Simulation summary

- spinel magnesium scandium selenide: HSE06 + spin-orbit coupling intrinsic carrier concentration at 900 K 5.1e+14 cm^-3
- HgRb2SnTe4 (space group I-42m, tetragonal): r²SCAN+rVV10 and r²SCAN electron–LO-phonon coupling constant αe 0.728, electron polaron binding energy Ep 11 meV, electron polaron effective mass 0.31 m_e, hole polaron coupling constant (Froehlich alpha) 1.32, h⁺ polaron binding energy 21 meV, polaron-renormalised hole mass 1.1 m_e
- orthorhombic Bi2MoO6: r2SCAN (remark: signs depend on the cell's orientation) second-harmonic generation coefficient d33 -7.51 pm/V, second-harmonic generation coefficient d32 -5.64 pm/V, second-harmonic generation coefficient d31 -5.47 pm/V
- Ge2MnNa2Se6 (space group I4/mcm, tetragonal), at a temperature of 300 K: r²SCAN+rVV10 v_median of heat carriers along the axis of smallest κ 1.3 km/s, τ_median of heat carriers along the axis of smallest κ 8.8 ps
- silver thioaluminate (AgAlS2) (space group R-3m, rhombohedral): r2SCAN Ag-projected mean phonon frequency 81 cm⁻¹, Al-projected mean phonon frequency 289 cm⁻¹, S-projected mean phonon frequency 283 cm⁻¹
- CdI2-type hafnium(IV) selenide, Se 3d5/2 core level: HSE06 binding energy relative to the valence band maximum 52.60 eV
- Cr2Ti (space group Fd-3m, cubic): r2SCAN root-mean-square displacement of Ti along one axis at 0 K 0.040 Å, root-mean-square displacement of Cr along one axis at 0 K 0.038 Å
- epsilon-tantalum(III) nitride (space group P-62m, hexagonal), holes: r²SCAN + spin-orbit coupling (remark: The undoped crystal's own electrons and holes change the coefficient by 10 μV/K or more up to 10²⁰ per cm³ at 300 K, up to 10²¹ at 600 K and up to 10²¹ at 900 K, and the second set's often at heavier doping and lower temperature too. Those values, of which some even have their sign reversed, hang on the overlap, and on giving electrons and holes the same relaxation time. r2SCAN can close a real gap. HSE06 gives these bands no gap) Seebeck coefficient S at T = 600 K and doping concentration 1e+18 cm⁻³ -2 μV/K, Seebeck coefficient S at T = 600 K and doping concentration 1e+19 cm⁻³ -2 μV/K, Seebeck coefficient S at T = 600 K and doping concentration 1e+20 cm⁻³ -2 μV/K, Seebeck coefficient S at T = 600 K and doping concentration 1e+21 cm⁻³ 0 μV/K
- Ba2MgAsP (space group Cmc21), electrons: r²SCAN + spin-orbit coupling Seebeck coefficient S at T = 300 K and doping concentration 1e+18 cm⁻³ -414 μV/K, Seebeck coefficient S at T = 300 K and doping concentration 1e+19 cm⁻³ -223 μV/K, Seebeck coefficient S at T = 300 K and doping concentration 1e+20 cm⁻³ -75 μV/K, Seebeck coefficient S at T = 300 K and doping concentration 1e+21 cm⁻³ -35 μV/K
- Ca6N5V (space group P6_3/mcm, hexagonal), at a temperature of 300 K: r2SCAN κL ∥ a (within one 100 nm grain) 2.5 W/(m K), κL along b in a single 100 nm grain 2.5 W/(m K), κL ∥ c (within one 100 nm grain) 3.3 W/(m K)
- BeCd3O4 (space group Pmn2_1, orthorhombic), at a temperature of 600 K: r2SCAN 50% quantile of the κL-weighted phonon frequency distribution 48 cm⁻¹, 90% quantile of the κL-weighted phonon frequency distribution 114 cm⁻¹
- MnO6TiV2 (space group P1, triclinic): r²SCAN+U and HSE06 maximum longitudinal piezoelectric stress coefficient 1.66 C/m², longitudinal d_max 12.9 pC/N, largest shear component of the piezoelectric strain tensor 24.6 pC/N, hydrostatic charge coefficient dh (absolute value) 2.2 pC/N, max. longitudinal piezo voltage constant g 67.5 mV m/N, maximum thickness-mode electromechanical coupling coefficient k_t² 5.6 %
- ordered Ba0.5Sr0.5TiO3 (space group P4/mmm, tetragonal), holes: HSE06 + spin-orbit coupling Seebeck coefficient S at T = 600 K and doping concentration 1e+18 cm⁻³ 806 μV/K, Seebeck coefficient S at T = 600 K and doping concentration 1e+19 cm⁻³ 607 μV/K, Seebeck coefficient S at T = 600 K and doping concentration 1e+20 cm⁻³ 409 μV/K, Seebeck coefficient S at T = 600 K and doping concentration 1e+21 cm⁻³ 216 μV/K
- Ba3Fe2O6 (space group I4/mmm, tetragonal): r²SCAN+U and HSE06 strongest infrared line wavenumber 255 cm⁻¹, maximum IR mode intensity 3766 km/mol, sum of IR intensities 9035 km/mol, wavenumber of the highest-lying longitudinal polar phonon 638 cm⁻¹
- high-pressure clinoenstatite (MgSiO3) (space group C2/c), at 300 K: r2SCAN median speed of heat-carrying phonons along the highest-κ direction 4.2 km/s, median lifetime of heat-carrying phonons along the direction of highest thermal conductivity 6.7 ps
- MnGeSe4 (space group P2/m), at 300 K: r²SCAN+rVV10 third-order force as a percentage of the second-order force for classical thermal displacements 21, four-phonon share of heat-carrying phonon scattering in per cent 6, Wigner coherence term as a percentage of total κL 1